| crystal | symmetry | case | theory | activation energy for Cu diffusion in the perfect crystal from MD with a universal potential [eV] |
|---|---|---|---|---|
| monoclinic K₂Cu₉S₆ | Cm | element: Cu, temperature: 600, vacancies: 0 | PET-MAD, by classical dynamics | 0.15 |
| rhombohedral TlCuSc₂Se₄ | R3m | element: Cu, temperature: 600, vacancies: 0 | PET-MAD, by classical dynamics | 0.48 |